Calculated properties

Compound & Space group & System & Functional & Refractive index n at 248 nm from the HSE06 band structure & Optical birefringence at a wavelength of 248 nm based on the HSE06 electronic structure \\
\hline
Cu2MgSnSe4 & I-42m & wavelength: 248 & DFT-HSE06 & 2.82 & 0.085 \\